Calculated properties

Formula, Space group, Case, Functional, Remark, Result
the transition state of the gas-phase reaction MoCl5 + cyclo[NHSiH2NHSiH2] → Mo(cyclo[NSiH2NHSiH2])Cl4 + HCl, -, doublet path; second reactant: a molecular model of a silazane ring of two Si; surface modeled: silicon nitride, ωB97X-D3(BJ), -, imaginary frequency magnitude 840 cm^-1; net Hirshfeld charge on the first reactant moiety -0.01 e; integrated spin density on the atoms of reactant 1 1.00
"fluorinated alpha-Al2O3(0001), 15.3 F/nm²", -, "reaction Al* + 3 F* + 3 SiH4(g) → Al vacancy + AlH3(g) + 3 SiH3F(g) at a top Al atom (originally bonded to 3 O and 3 F), 1.37 nm² cell", HSE06-D3(BJ)//r2SCAN+rVV10, r2SCAN+rVV10 missed its lab check on which materials etch, energy of the overall reaction per atom removed 6.42 eV
GaN, "P63mc, no. 186", "substitutional P on the N site at the (10-10) IDB*, charge 0", r2SCAN, not checked against measurements, "segregation energy at the site closest to the fault plane (negative = bound) 0.187 eV; E_seg at the most stable site near the fault, negative for binding -0.017 eV"
H2S on hydroxylated wurtzite-phase ZnO(0001) carrying 5.6 μ-OH groups per nm², -, "coverage 0.92 per nm², reacted: split into SH (on Zn) and H (on O), 1 S-H bond opened", rev-vdW-DF2//r2SCAN+rVV10, not checked against measurements; the slab has an unscreened polarization field; other products may be lower, reactive adsorption energy E_ads vs. gas-phase adsorbate (more negative = stronger binding) -1.79 eV
the gas-phase dissociative ionization e⁻ + AlCl2(NC4H8) → AlCl2 + NC4H8⁺ (rearranged) + 2 e⁻, -, ligand: pyrrolidino, PBE0-D3(BJ)//ωB97X-D3(BJ), not checked against measurements, thermochemical threshold at 0 K 9.02 eV
"HBr on Cl-terminated Si0.5Ge0.5(100)-(2×1), with one Cl per dimer atom", -, "coverage 0.82 per nm², intact", RPBE-D3//r2SCAN+rVV10, not checked against measurements; one random arrangement of the alloy, binding energy to the surface (negative if bound) -0.15 eV
adsorbed layer of N(CH3)2 on Si-terminated C54-TiSi2(111), -, 1.36 nm² cell, optB88-vdW//rev-vdW-DF2, not checked against measurements; the surface itself rearranges, "average formation energy per adsorbate at a coverage of 5.9 nm⁻², relative to gas-phase CH4, NH3 and H2 1.43 eV"
wurtzite AlN doped with 50% Sc on the cation sites, -, "(0001) film at -1% biaxial strain, one quasi-random Al24Sc24N48 cell", r2SCAN+rVV10, -, effective CN of Al 4.0; average bond length of Al 1.909 Å; effective CN of Sc 4.0; average bond length of Sc 2.085 Å; effective CN of N 3.8; average bond length of N 1.977 Å
single Ta adatom on a free-standing pristine InSe monolayer, -, -, RPBE on r2SCAN+rVV10 geometries, the same calculation in r2SCAN+rVV10 missed its lab check; the atom pulls one of the sheet's from its place; a lower state that displaces an atom of the sheet isn't counted, depth of the deepest binding site below the free-atom energy (positive if bound) 4.30 eV
Nb2N, "P-31m, no. 162", Ag replacing Nb (Ag_{Nb}), r2SCAN, -, Ag Bader charge -0.26 e; atomic magnetic moment of silver 0.0 Bohr magnetons; trace of the relaxation volume tensor 2.2 Å3; nearest Ag–N separation 2.35 Å; nearest Ag–Nb separation 2.87 Å
gaseous IrClBr2, -, name: dibromochloroiridium, binary-encounter-Bethe (BEB) theory on Hartree-Fock orbitals with an ωB97M-V threshold, not checked against measurements; Hartree-Fock's electronic state may differ from DFT's, total electron ionization cross section at 10 eV 0.0334 Å²; total electron ionization cross section at 12 eV 0.358 Å²; total electron ionization cross section at 15 eV 2.18 Å²; total electron ionization cross section at 20 eV 5.90 Å²; total electron ionization cross section at 30 eV 10.7 Å²; total electron ionization cross section at 50 eV 14.4 Å²
a free-standing (-111) film of 3 cation layers cut from monoclinic (P21/c) ZrO2, -, bare, r2SCAN+rVV10, not checked against measurements, surface energy γ (mean of both faces) 1.36 J m-2; energy with respect to the bulk monoclinic (P21/c) phase 627.9 meV per cation; unsigned vacuum potential jump ΔV_vac between opposite faces 0.00 eV
layered hexagonal (held flat) ZnO with Mg on 50% of the cation sites, -, "clamped to the wurtzite phase's (0001) plane at 0% biaxial strain, one quasi-random Zn24Mg24O48 cell", r2SCAN, not checked against measurements, energy relative to the wz film 177.3 meV per formula unit
dissociation of adsorbed CH3C(N)NH into adsorbed CH3C(N)N and H on Co(0001), -, -, r2SCAN+rVV10//rev-vdW-DF2, not checked against measurements, "reaction energy E_rxn, non-interacting separate adsorbates 0.27 eV"
near-interface oxygen vacancy in a-HfO2/a-InGaZnO4, -, "0.7 Å into the amorphous HfO2 from interface 2, total charge +2, reaction: H in the O vacancy + H on a nearby anion → the vacancy + H2", r2SCAN, one path at one site in one model; the reactants have a lower arrangement; not checked against measurements, "forward activation energy 0.36 eV; energy difference between final and initial states, E_f − Ei 0.04 eV"
YPdZn, "P-62m, no. 189", r2SCAN structure, r2SCAN, -, areal ballistic conductance for transport normal to the (0001) plane 0.655 ×10¹⁵ S/m²; areal ballistic conductance for transport normal to the (10-10) plane 0.402 ×10¹⁵ S/m²; areal ballistic conductance for transport normal to the (11-20) plane 0.395 ×10¹⁵ S/m²; areal ballistic conductance for transport normal to the (10-11) plane 0.636 ×10¹⁵ S/m²
amorphous indium gallium zinc oxide with an atomic ratio of In:Ga:Zn = 1:2:1, -, "O atom (bonded to 2 Ga and 1 Zn; 2.83 Å from the defect) at an O vacancy (charge +2; the missing O was bonded to 3 Ga; nearest metals Ga at 2.0 Å, Ga at 2.1 Å, Ga at 2.2 Å, Zn at 2.7 Å and Zn at 3.1 Å)", HSE06 on r2SCAN geometries, such values missed their lab check; a learned potential made the glass, C_Q(¹⁷O) 4.44 MHz
Ge (Fd-3m) with Al on 3.12% of the Ge sites (1.4×10²¹ cm⁻³), -, "periodic array of neutral dopants, at the undoped r2SCAN lattice, no spin-orbit coupling, conduction band edge taken at L", r2SCAN, not checked against measurements; the band edge that is followed isn't the host's outermost in this method, theoretical EC − EV of the undoped host 0.448 eV
Mo(CH3NCH2)(N(CH3)2)3 adsorbed on Si-terminated Mo3Si(110), -, -, r2SCAN+rVV10//rev-vdW-DF2, the same calculation in rev-vdW-DF2 missed its lab check, "energy of formation from Mo(s), CH4(g), NH3(g) and H2(g) 7.15 eV"
the gas-phase reaction MoOCl4 + SiF(OH)(OSiH3)2 → Mo(OSiF(OSiH3)2)(OH)Cl4, -, second reactant: a molecular model of a silanol beside a fluoride; surface modeled: silica, transition-state theory with Eckart tunneling on ωB97M-V//ωB97X-D3(BJ) (ωB97X-V for some structures), not checked against measurements, decadic logarithm of the reaction rate constant in cm³ per molecule per second at 100 °C in the high-pressure limit -30.8; decadic logarithm of the reaction rate constant in cm³ per molecule per second at 200 °C in the high-pressure limit -27.9; decadic logarithm of the reaction rate constant in cm³ per molecule per second at 300 °C in the high-pressure limit -26.0; decadic logarithm of the reaction rate constant in cm³ per molecule per second at 400 °C in the high-pressure limit -24.6
bare AlN (10-10) substrate, -, "Cl atom (bonded to Al of the surface) of reacted SiH2Cl2 (split into ClH2Si (on Al and N) and Cl (on Al)), coverage 1.08 per nm²", r2SCAN+rVV10, other products may be lower, d(Cl–Al_surf) 2.18 Å; height above the topmost non-hydrogen atom of the adsorbate-free surface 2.2 Å
CaNiGe2, "Cmcm, no. 63", "r2SCAN structure, axes c < a < b", LAK + Boltzmann transport with a constant mean free path, the same calculation in r2SCAN missed its lab check; a component's sign depends on the scattering that is assumed, "low-field ordinary Hall constant at 295 K for a field applied along the a direction (positive if hole-like) 2.59 ×10⁻¹⁰ m³/C; 295 K ordinary Hall coeff. (low field, B along b, − for electrons, + for holes) 0.103 ×10⁻¹⁰ m³/C; RH (ordinary, B → 0, B ∥ c, T = 295 K, negative if electron-like) 1.69 ×10⁻¹⁰ m³/C; ordinary Hall coefficient R0 in the weak-field limit at 295 K, averaged over directions (negative for electron-like carriers) 1.46 ×10⁻¹⁰ m³/C"
amorphous Si3N4 with 4.3 NH2 and 4.3 NH per 100 Å² of surface, -, "reaction [C2H3O2]* + HfCp(OMe)3 → OMe* + [C2H3O2]Hf(C5H5)(OMe)2 (HfCp(OMe)3 = (cyclopentadienyl)trimethoxohafnium) at a full inhibitor layer of acetic acid (bound by AcOH + NH2* → C2H3O2* + NH3; 4.3 per nm²), less one molecule per cell,, 1.16 nm² cell, gas at 10 Pa", transition-state theory on rev-vdW-DF2//r2SCAN+rVV10, not checked against measurements; its edge-sharing tetrahedra may be unusually reactive; one patch of a glass that a learned potential made; the slab has a lower form; with estimated vibrations, "log10 of the net rate per site in s⁻¹ at 150 °C, ignoring competing reactions -17.1; log10 of the net rate per site in s⁻¹ at 250 °C, ignoring competing reactions -15.1; log10 of the net rate per site in s⁻¹ at 350 °C, ignoring competing reactions -13.7"
the reaction CNH2* → NH2* + C* on Si-terminated ZrSi2(021) (axes c < a < b), -, -, RPBE//rev-vdW-DF2, not checked against measurements, "reaction energy E_rxn, non-interacting separate adsorbates -1.64 eV"